Calculated properties

compound; symmetry; method; remark; Debye mean of the sound speeds [km/s]; highest sound speed in any direction [km/s]; lowest sound speed in any direction [km/s]; acoustic impedance of a polycrystal [MRayl]; least lattice thermal conductivity at 300 K by Cahill's model [W/(m K)]
monoclinic Rh2Ir2Si3As; P21/c, #14; r²SCAN; metallic, and in good metals electrons carry most of the heat; 3.30; 6.32; 2.37; 60.0; 0.95
AcI3; P21/m; r2SCAN+rVV10; -; 1.30; 2.57; 0.95; 10.1; 0.18